Computed values

| crystal | space group | system | theory | remark | Hf-177 isotropic HFCC [MHz] | dipolar ¹⁷⁷Hf hyperfine coupling constant T (A∥ = a_iso + 2T) [MHz] |
|---|---|---|---|---|---|---|
| HfO2 | Pca21 | Ti on Hf's site next to interstitial O, charge -1, spin 1/2, about C1 symmetry, nucleus: Hf with 7 O at 2.06 to 2.23 Å, 2.06 Å from the atom with the most spin | DD-PBE0 on HSE06 geometries | this charge is never the stable one; the electron may be partly the host's own; the isotropic part lacks core polarization | -9.46 | -0.40 |